When the LaPTe (010) surface in Pnma, No. 62 (10.1 Å film) is calculated with DFT (PBEsol), the theoretical band gap is 0.00 eV.
When the Ga₃AlPAs₃ (11-20) surface in P3m1, No. 156 (9.9 Å film) is calculated with r2SCAN+D4, the electron affinity is 3.82 eV.
We ran r2SCAN meta-GGA on a neutral Ru-on-Ti antisite in TiMnRuSi in F-43m (32-atom cell) and found that its density of states within about 0.4 eV of the Fermi level is 0.444 states/eV per atom, its spin polarisation near the Fermi level is -79.11 %, its net spin moment of the cell is 7.969 μB and its largest spin moment on one atom is 1.846 μB.
When the La₈Ir₃ (0001) surface in R-3, No. 148 (12.2 Å film) is calculated with DFT (PBEsol), the surface energy is 0.85 J/m2.
We ran DFT (PBEsol) on the Ag₃In (100) surface in I4/mmm, No. 139 (8.3 Å film) and found that its mean distance to the nearest neighbour is 2.868 Å, its distance between the film's outermost nuclei is 6.452 Å and its shortest distance between two atoms is 2.836 Å.
When a V_{Ge}× center (7-fold site) in Ru₃Ge₇ in Im-3m, No. 229 (40-atom cell) is calculated with DFT-LDA, the density of states within about 0.4 eV of the Fermi level is 0.407 states/eV per atom.
When CaRuRhC₂ in I-4m2, No. 119 is calculated with r2SCAN meta-GGA, the lattice constant a is 3.721 Å, the lattice constant c is 10.14 Å, the density is 6.341 g/cm³, the mean distance to the nearest neighbour is 2.274 Å and the shortest distance between two atoms is 2.069 Å.
When the (010) surface of PtPd5GeSi2 in Amm2 (16.7 Å film) is calculated with DFT (PBEsol), the work function is 4.77 eV.
When a N_{O} center in lutetium oxide (Lu₂O₃) in R-3c, No. 167 (1 in 18) is calculated with r2SCAN meta-GGA, the net spin moment of the cell is 1 μB and the largest spin moment on one atom is 0.705 μB.
When CoPdB₂ in P2₁/c, No. 14 is calculated with HISS, the density of states within about 0.4 eV of the Fermi level is 0.297 states/eV per atom.
When a Ni_{Ga} center (6-fold site) in β-gallium oxide (8.33% Ni) is calculated with HSE06 hybrid DFT, the theoretical gap between filled and empty levels is 2.279 eV, the net spin moment of the cell is 1 μB and the largest spin moment on one atom is 0.884 μB.
When the SrCu₂Se₂ (11-20) surface in P-3m1, No. 164 (10.3 Å film) is calculated with rev-vdW-DF2 (remark: doubtful: it includes the strain energy of another functional's geometry), the surface energy is 0.54 J/m2.
We ran r2SCAN50 on an Y_{Hf} center in MnHfF₆ in Fm-3m, No. 225 (1 in 4) and found that its net spin moment of the cell is 19 μB and its largest spin moment on one atom is 4.714 μB.
When the Pt₇Ni₄ (100) surface in P-1, No. 2 (13.6 Å film) is calculated with r2SCAN meta-GGA, the net magnetic moment is 0.59 μB/atom.
When the NbPd (101) surface in P4/mmm, No. 123 (11.5 Å film) is calculated with r2SCAN meta-GGA, the work function is 4.60 eV.
When the Ti₃VC₂P₂ (11-20) surface in P3m1, No. 156 (6.2 Å film) is calculated with DFT (PBEsol), the work function is 4.12 eV.
We ran DFT (PBEsol) on V₈Au in I4/mmm, No. 139 and found that its bulk modulus is 202 GPa.
We ran HSE06 hybrid DFT on Ta₉Nb₂ in C2/m, No. 12 and found that its density of states within about 0.4 eV of the Fermi level is 1.090 states/eV per atom.
We ran r2SCAN meta-GGA on TaNi₆In in P4/mmm, No. 123 and found that its density of states within about 0.4 eV of the Fermi level is 0.439 states/eV per atom.
When a Bi_{Ge} center in Pd₃PtGe₂ in C2/c, No. 15 (1 in 8) is calculated with r2SCAN meta-GGA, the density of states within about 0.4 eV of the Fermi level is 0.279 states/eV per atom.
When a V_{Ti}× center in Pb₃Ti₂SnO₉ in Pmm2, No. 25 (30-atom cell, from the pure elements) is calculated with r2SCAN meta-GGA, the formation energy is 14.05 eV.
When the MgScCu₂ (110) surface in Fm-3m, No. 225 (4.5 Å film) is calculated with HSEsol, the theoretical band gap is 0.00 eV.
When the orthorhombic KCNS (010) surface (16.4 Å film) is calculated with r2SCAN meta-GGA, the ionization energy is 6.19 eV.
When Li₂IrI₅Br in Cm, No. 8 is calculated with HSE06+D3(BJ), the volume is 27.8 Å³/atom.